α-cristobalite SiO2(101) surface with a single-silanol density of 4.9 nm⁻², reaction O-Hf(OMe)3* + H2O → O-Hf(OH)(OMe)2* + MeOH (co-reactant's ligand exchange; following O-H* + Hf(OMe)4 → O-Hf(OMe)3* + MeOH; the grafted Hf is bonded to one O and one OH of the surface), lateral cell area of 1.63 nm² | rev-vdW-DF2//r2SCAN+rVV10 (remark: not checked against measurements) | binding energy before reaction (negative if bound) -0.82 eV | reaction energy from separated reactants to separated products 0.03 eV | energy of reaction from isolated reactants to adsorbed products, before any product desorbs -0.69 eV | E_des of the gaseous product 0.72 eV
silicon (100) surface in the 2×1 reconstruction with one chlorine atom at each end of every dimer, etch step Cl2(g) → Cl (on the site's neighbour Si) + Cl (on the site's own Si), with the surface's Si-Si (the named bond) parted (the first reaction of Cl2 near the Si-Si dimer bond of (*O)(*Si)(*SiCl)SiCl; O inserted in one of its back bonds), 1.18 nm² slab model | rev-vdW-DF2//r2SCAN+rVV10 (remark: not checked against measurements) | binding energy of the reactant to the surface (negative if bound) -0.21 eV | reaction energy from separated reactants to product -2.20 eV